Simulation summary

Crystal	Symmetry	Theory	Remark	Result
GaInCl4	#62	r2SCAN+rVV10	-	band gap pressure coefficient -138 meV/GPa; computed dE_g/d ln V 2.08 eV; computed direct-gap volume deformation potential aV 1.86 eV; bulk modulus 15.1 GPa
Y2Zr2O5S2	I4/mmm	r2SCAN meta-GGA	-	band gap pressure coefficient 2.2 meV/GPa; computed dE_g/d ln V -0.31 eV; computed direct-gap volume deformation potential aV -0.31 eV; bulk modulus 138 GPa
CsSnBi	P63mc	r2SCAN+rVV10	-	band gap pressure coefficient -15.9 meV/GPa; computed dE_g/d ln V 0.36 eV; computed direct-gap volume deformation potential aV 0.04 eV; bulk modulus 22.6 GPa
Sb2TeSe2	#160	r2SCAN+rVV10	-	band gap pressure coefficient -88.2 meV/GPa; computed dE_g/d ln V 2.72 eV; computed direct-gap volume deformation potential aV 2.88 eV; bulk modulus 30.8 GPa
CaSi6N8	Imm2	r2SCAN meta-GGA	-	band gap pressure coefficient -14.6 meV/GPa; computed dE_g/d ln V 1.87 eV; computed direct-gap volume deformation potential aV 1.65 eV; bulk modulus 128 GPa
W2CuErO8	#2	r2SCAN meta-GGA	4f levels left out	band gap pressure coefficient -40.9 meV/GPa; computed dE_g/d ln V 3.69 eV; computed direct-gap volume deformation potential aV 3.39 eV; bulk modulus 90.1 GPa
HfMgSr2S5	#36	r2SCAN meta-GGA	-	band gap pressure coefficient -84.4 meV/GPa; computed dE_g/d ln V 3.32 eV; computed direct-gap volume deformation potential aV 2.96 eV; bulk modulus 39.3 GPa
MnMg2CaSe4	#139	r2SCAN meta-GGA	-	band gap pressure coefficient 2.9 meV/GPa; computed dE_g/d ln V -0.18 eV; computed direct-gap volume deformation potential aV -1.07 eV; normalized volume derivative of the magnetic moment, (V/M)(dM/dV) 0.13; bulk modulus 62.5 GPa
C10H8Cl2N2S2Sn	#15	r2SCAN+rVV10	-	band gap pressure coefficient -86.6 meV/GPa; computed dE_g/d ln V 0.91 eV; computed direct-gap volume deformation potential aV 0.51 eV; bulk modulus 10.5 GPa
Sr3GeP4	#62	r2SCAN+rVV10	-	band gap pressure coefficient 49.4 meV/GPa; computed dE_g/d ln V -2.33 eV; computed direct-gap volume deformation potential aV -2.68 eV; bulk modulus 47.3 GPa
La4NS3Cl3	#186	r2SCAN meta-GGA	-	band gap pressure coefficient -6.2 meV/GPa; computed dE_g/d ln V 0.37 eV; computed direct-gap volume deformation potential aV 0.40 eV; bulk modulus 59.9 GPa
GaIr2Ta2Sb	#122	r2SCAN meta-GGA	-	band gap pressure coefficient -1.1 meV/GPa; computed dE_g/d ln V 0.22 eV; computed direct-gap volume deformation potential aV 0.22 eV; bulk modulus 202 GPa
MgCuO2	#141	r2SCAN meta-GGA	-	band gap pressure coefficient -15.5 meV/GPa; computed dE_g/d ln V 2.01 eV; computed direct-gap volume deformation potential aV 2.23 eV; normalized volume derivative of the magnetic moment, (V/M)(dM/dV) 0.23; bulk modulus 130 GPa
Ca2Ta2O7	Fd-3m	r2SCAN meta-GGA	-	band gap pressure coefficient 3.3 meV/GPa; computed dE_g/d ln V -0.55 eV; computed direct-gap volume deformation potential aV -0.55 eV; bulk modulus 164 GPa
TaAg3Se3S	#160	r2SCAN+rVV10	-	band gap pressure coefficient 33.4 meV/GPa; computed dE_g/d ln V -0.81 eV; computed direct-gap volume deformation potential aV 0.77 eV; bulk modulus 24.2 GPa
C4H2KN3O	#14	r2SCAN+rVV10	-	band gap pressure coefficient -45.1 meV/GPa; computed dE_g/d ln V 0.89 eV; computed direct-gap volume deformation potential aV 0.85 eV; bulk modulus 19.6 GPa
MnMgP2O7	#14	r2SCAN+U	-	band gap pressure coefficient -6.2 meV/GPa; computed dE_g/d ln V 0.72 eV; computed direct-gap volume deformation potential aV 0.43 eV; normalized volume derivative of the magnetic moment, (V/M)(dM/dV) 0.02; bulk modulus 116 GPa
SbF5 (antimony pentafluoride)	#87	r2SCAN+rVV10	-	band gap pressure coefficient -15.1 meV/GPa; computed dE_g/d ln V 0.31 eV; computed direct-gap volume deformation potential aV 0.11 eV; bulk modulus 20.7 GPa
C10H8BiCl3N2	#2	r2SCAN+rVV10	-	band gap pressure coefficient -90.0 meV/GPa; computed dE_g/d ln V 1.20 eV; computed direct-gap volume deformation potential aV 1.20 eV; bulk modulus 13.3 GPa
Hf2CrBa3O9	#12	r2SCAN+U	-	band gap pressure coefficient 1.2 meV/GPa; computed dE_g/d ln V -0.20 eV; computed direct-gap volume deformation potential aV -0.20 eV; normalized volume derivative of the magnetic moment, (V/M)(dM/dV) 0.64; bulk modulus 170 GPa
Al8Sr14Ge3	#148	r2SCAN meta-GGA	-	band gap pressure coefficient -20.8 meV/GPa; computed dE_g/d ln V 0.64 eV; computed direct-gap volume deformation potential aV 0.69 eV; bulk modulus 30.8 GPa
VKOF4	#14	r2SCAN meta-GGA	-	band gap pressure coefficient -51.8 meV/GPa; computed dE_g/d ln V 1.06 eV; computed direct-gap volume deformation potential aV 1.08 eV; bulk modulus 20.5 GPa
Cs2MnV2O6Br2	Cmm2	r2SCAN+U	-	band gap pressure coefficient -127 meV/GPa; computed dE_g/d ln V 2.30 eV; computed direct-gap volume deformation potential aV 2.18 eV; normalized volume derivative of the magnetic moment, (V/M)(dM/dV) 0.11; bulk modulus 18.1 GPa
CrAlNiO4	#91	r2SCAN+U	-	band gap pressure coefficient 8.0 meV/GPa; computed dE_g/d ln V -1.77 eV; computed direct-gap volume deformation potential aV -1.65 eV; normalized volume derivative of the magnetic moment, (V/M)(dM/dV) 0.14; bulk modulus 222 GPa